- orthorhombic Sr2OsC2 (space group No. 62): PBEsol formation energy 0.04 eV per atom
- hexagonal silicon carbide (space group No. 173): HSE06 formation energy -0.19 eV per atom; vs experimental value: SiC (cubic, F-43m): formation enthalpy -66.9 kJ/mol (298 K)
- orthorhombic LaAcO2Te (space group No. 59): r2SCAN+rVV10 formation energy -3.33 eV per atom
- Cs7RbSn4Br6Cl18 (space group Cmm2): r²SCAN formation energy -1.70 eV per atom